vdW-DF-C09 predicts that rhombohedral LuCuO2 [R-3m] has a shear modulus (Hill average) of 33.59 GPa, a Young's modulus (Hill average) of 92.91 GPa, an elastic constant C11 of 193.7 GPa, an elastic constant C12 of 67.77 GPa and an elastic constant C13 of 100.0 GPa.